Compound; Symmetry; Case; Theory; Specific surface energy [J/m²]
CoPO₃F·3H₂O(1 1 -1) slab; #2; terminated by 2 H over a half layer of O, a half layer of O and PO₂FH₂; r2SCAN+U+rVV10; 0.46